Computed values

| compound | symmetry | functional | shear modulus [GPa] | elastic modulus [GPa] |
|---|---|---|---|---|
| Zn<sub>5</sub>SeS<sub>4</sub> | I-4 | DFT-r2SCAN | 35 | 90 |